## dried non-crystalline SiO₂ featuring exposed, strained Si sites and free OH groups at an areal density of 1.4 nm⁻², reaction Mo(CO)6 → Mo(CO)5* + CO, surface cell area 1.45 nm², p = 10 Pa
transition-state theory on rev-vdW-DF2//r2SCAN+rVV10 results
remark: not checked against measurements; one patch of a glass that a learned potential made; the slab has a lower form
−k_B d ln k_des/d(1/T) of the gaseous product at 250 °C: 0.22 eV
250 °C desorption rate constant of the gaseous product, as log10(k/s⁻¹): 12.9